cubic yttrium oxide [Ia3̄, No. 206], Y-site Zr, charge 0, spin 1/2, on the Y site with 6 O at a mean 2.28 Å, about C3 symmetry, nucleus: Y with 6 O at 2.25 to 2.33 Å, 3.52 Å from the atom with the most spin, mean of 3 alike by r2SCAN on HSE06 geometries (remark: hardly checked against measurements for such a metal; the isotropic part lacks core polarization) -> isotropic hyperfine constant a of yttrium-89 -4.47 MHz, ⁸⁹Y dipolar hyperfine coupling constant T (A∥ = A_iso + 2T) 0.10 MHz